{"compound": "ordered CoSe1.25S0.75", "space_group": "R3", "method": "DFT (LDA)", "remark": "doubtful: it includes the strain energy of another functional's geometry", "E_mix (ref. CoS2 and CoSe2, both Pa-3) [meV per atom]": -1.041}